ωB97M-V with measured sublimation enthalpies predicts that the reaction Ni(iPr-dad)2(g) → Ni(s) + 2 CH3CHCH2(g) + 2 CH3CN(g) + 2 C2H4(g) + 2 HCN(g) + 2 H2(g) (iPr-dad: 1,4-diisopropyl-1,4-diazabutadiene) (remark: this method missed its lab check) has a ΔHr at 298 K of 5.72 eV.